First-principles data

Q: What does r2SCAN+rVV10 give for the reaction Ge-O + HBr → Ge-Br + H-O of one molecule with one Ge-O bond in GeO₂ glass (in the cleavage product of an individual 1.74 Å Ge–O bond chosen for a low-lying transition state, target Ge bearing 4 O, departing O shared by 2 Ge, bridging angle 131°) (remark: a learned potential made the glass; the attacked bond doesn't fully break)?
A: The d(Ge–O) between the attacked and leaving atoms is 1.90 angstrom, the r(Ge_attacked–Br_molecule) is 2.41 angstrom, the internuclear distance r from the transferred H to the Br of the attacking molecule is 3.25 angstrom and the r(leaving O···transferred H) is 1.03 angstrom.